Computed values

orthorhombic As4 B1 Ga2 In1 [Pmm2, orthorhombic] | r2SCAN (remark: without LO-TO splitting) | maximum zone-center phonon frequency (no LO-TO splitting) 567 1/cm
orthorhombic Pt2 Ta1 [Cmcm, orthorhombic], ε_[100] = +1.5%, uniaxial | r2SCAN (remark: without LO-TO splitting) | maximum zone-center phonon frequency (no LO-TO splitting) 174 1/cm
chalcopyrite zinc silicon nitride, +2.4% biaxial strain in (001), no Poisson relaxation | PBEsol (remark: without LO-TO splitting) | maximum zone-center phonon frequency (no LO-TO splitting) 833 1/cm
tetragonal Hg1 S5 Zn4 [I-4, tetragonal] | r2SCAN (remark: without LO-TO splitting) | maximum zone-center phonon frequency (no LO-TO splitting) 326 1/cm
tetragonal Co1 Ti2 [I4/mmm, tetragonal] | HSE06 (remark: without LO-TO splitting) | maximum zone-center phonon frequency (no LO-TO splitting) 336 1/cm
tetragonal Ge1 O2 Sn1 [P4/nmm, tetragonal] | rev-vdW-DF2 (remark: without LO-TO splitting) | maximum zone-center phonon frequency (no LO-TO splitting) 662 1/cm
cubic perovskite CsYbCl3 [Pm-3m] | r2SCAN (remark: without LO-TO splitting) | maximum zone-center phonon frequency (no LO-TO splitting) 236 1/cm
rhombohedral H2 Hf1 Se1 [R3m, rhombohedral] | MACE-MPA-0 (machine-learned potential) (remark: without LO-TO splitting) | maximum zone-center phonon frequency (no LO-TO splitting) 1225 1/cm
cubic Hf2 Mo1 Pd1 [Fm-3m, cubic] | LDA (remark: without LO-TO splitting) | maximum zone-center phonon frequency (no LO-TO splitting) 197 1/cm
NiCu2 [I4/mmm], -2.4% uniaxial strain along [110] | HSE06 (remark: without LO-TO splitting) | maximum zone-center phonon frequency (no LO-TO splitting) 244 1/cm
monoclinic Be1 Mg3 S1 Te3 [Cm, monoclinic] | r2SCAN (remark: without LO-TO splitting) | maximum zone-center phonon frequency (no LO-TO splitting) 469 1/cm
monoclinic Hf2 Na2 O5 [C2/m, monoclinic] | MACE-MPA-0 (machine-learned potential) (remark: without LO-TO splitting) | maximum zone-center phonon frequency (no LO-TO splitting) 763 1/cm